gaseous VEt3(OH)⁺, singlet, cation of: triethyl(hydroxo)vanadium by ωB97X-D3(BJ) -> Hirshfeld partial charge on vanadium 0.54 e, least positive Hirshfeld charge on one ethyl ligand 0.12 e, most positive Hirshfeld charge on one ethyl ligand 0.22 e, sum of Hirshfeld atomic charges over the OH ligand 0.00 e